Simulation summary

## YPt4Ge, film with its surfaces parallel to the (001) planes, about 14 Å thick (on the ordered crystal's own axes), with Sc for the outermost Y
MVS results
density of states within about 0.2 eV of the Fermi level: 0.395 states/eV per atom

## MoGeSi (P4/nmm), (100) facet, 5.1 Å film
r2SCAN+SOC results
density of states within about 0.2 eV of the Fermi level: 0.637 states/eV per atom

## SbP (P-1)
DFT-r2SCAN results
density of states within about 0.2 eV of the Fermi level: 0.170 states/eV per atom
mean Fermi velocity: 10.01 10⁵ m/s

## Zr2PdAl (P4/mmm), (110) facet, 8.5 Å film
DFT-HSE06 results
density of states within about 0.2 eV of the Fermi level: 0.710 states/eV per atom

## RhPd4Ni4 (I4/mmm), (100) surface, 7.9 Å film
r2SCAN+rVV10 results
density of states within about 0.2 eV of the Fermi level: 0.745 states/eV per atom
spin polarisation near the Fermi level: -62.72 %
largest spin moment on one atom: 1.095 μB

## NbInS2 (P-6m2), (11-20) surface, 8.2 Å film
DFT-r2SCAN results
density of states within about 0.2 eV of the Fermi level: 0.444 states/eV per atom

## MnPt3Cu (Cmcm), (001) surface, 7.7 Å film
HSE12s results
remark: not the ground state
density of states within about 0.2 eV of the Fermi level: 0.327 states/eV per atom
spin polarisation near the Fermi level: -0.21 %
largest spin moment on one atom: 4.631 μB

## Mg3ScNi4 (P4/mmm), (110) facet, 8.7 Å film
DFT-r2SCAN results
density of states within about 0.2 eV of the Fermi level: 0.466 states/eV per atom

## InAlS2 (C2/m)
DFT (LDA) results
density of states within about 0.2 eV of the Fermi level: 0.057 states/eV per atom

## Mg2YPd4Al (R-3m), (11-20) facet, 6.8 Å film
r2SCAN+D3(BJ) results
density of states within about 0.2 eV of the Fermi level: 0.453 states/eV per atom

## CmPd3 (Pm-3m), (111) facet, 4.7 Å film
DFT-r2SCAN results
remark: not the ground state
density of states within about 0.2 eV of the Fermi level: 0.405 states/eV per atom
spin polarisation near the Fermi level: 30.59 %
largest spin moment on one atom: 6.572 μB

## Y4C2Te (R-3m), (11-20) facet, 7.4 Å film
DFT-PBEsol results
density of states within about 0.2 eV of the Fermi level: 0.326 states/eV per atom

## La8Ag2Al (C2/m), (110) facet, 14.8 Å film
DFT-HSE06 results
density of states within about 0.2 eV of the Fermi level: 0.875 states/eV per atom

## Au3Cu2Ge (P4/mmm), (110) facet, 6.6 Å film
r2SCAN+SOC results
density of states within about 0.2 eV of the Fermi level: 0.393 states/eV per atom

## Ag4CuIn (P3m1), (11-20) facet, 7.3 Å film
DFT-PBEsol results
density of states within about 0.2 eV of the Fermi level: 0.370 states/eV per atom

## HfTaCN (R-3m)
r2SCAN+SOC results
density of states within about 0.2 eV of the Fermi level: 0.274 states/eV per atom

## Ti4Ni2P3 (Amm2), (010) facet, 5.4 Å film
HSEsol results
density of states within about 0.2 eV of the Fermi level: 0.652 states/eV per atom

## SrMg2Sn2 (P4/nmm), (100) facet, 9.5 Å film
MS-PBEl results
density of states within about 0.2 eV of the Fermi level: 0.242 states/eV per atom

## NiAs-type IrSb, (11-20) facet, 6.0 Å film
optPBE-vdW results
density of states within about 0.2 eV of the Fermi level: 0.831 states/eV per atom

## Pd8AuSn2 (Immm), (010) facet, 10.8 Å film
MVS results
density of states within about 0.2 eV of the Fermi level: 0.413 states/eV per atom

## MgRhIn2 (Cmcm), (001) facet, 4.2 Å film
DFT-HSE06 results
remark: doubtful
density of states within about 0.2 eV of the Fermi level: 0.794 states/eV per atom

## Pd3Zn2Al2 (R-3m), (0001) surface, 13.6 Å film
optB86b-vdW results
density of states within about 0.2 eV of the Fermi level: 0.355 states/eV per atom

## Ti2Ta2Ru3Cu (R3m), (11-20) facet, 6.6 Å film
DFT-HSE06 results
density of states within about 0.2 eV of the Fermi level: 0.616 states/eV per atom

## Ba3SnN (P6_3/mmc), (11-20) facet, 11.3 Å film
rev-vdW-DF2 results
density of states within about 0.2 eV of the Fermi level: 0.817 states/eV per atom

## YNi2SiP (I4mm), (100) facet, 5.8 Å film
MS-B86bl results
density of states within about 0.2 eV of the Fermi level: 0.528 states/eV per atom

## Fe6Ge2P (P-62m), (10-10) facet, 21.8 Å film
r2SCAN+rVV10 results
density of states within about 0.2 eV of the Fermi level: 0.498 states/eV per atom
spin polarisation near the Fermi level: -35.42 %
largest spin moment on one atom: 2.888 μB

## GdAuSn (P6_3mc), (10-10) facet, 4.0 Å film
HISS results
density of states within about 0.2 eV of the Fermi level: 0.468 states/eV per atom
spin polarisation near the Fermi level: 2.25 %
largest spin moment on one atom: 7.256 μB

## LaCoPdP2 (P4/nmm), (110) surface, 4.1 Å film
r2SCAN+rVV10 results
density of states within about 0.2 eV of the Fermi level: 0.466 states/eV per atom

## Sc2Hf3N4 (P-3m1)
SG4 results
density of states within about 0.2 eV of the Fermi level: 0.336 states/eV per atom

## Sc5PtAu4 (P4/mmm), (101) facet, 13.2 Å film
DFT-r2SCAN results
density of states within about 0.2 eV of the Fermi level: 0.629 states/eV per atom

## Au6Cu3Ga2 (P-1), (100) surface, 9.1 Å film
DFT-HSE06 results
remark: doubtful
density of states within about 0.2 eV of the Fermi level: 0.258 states/eV per atom

## Ti3MoIr2 (Cmmm), (100) facet, 10.9 Å film
N12 results
density of states within about 0.2 eV of the Fermi level: 0.786 states/eV per atom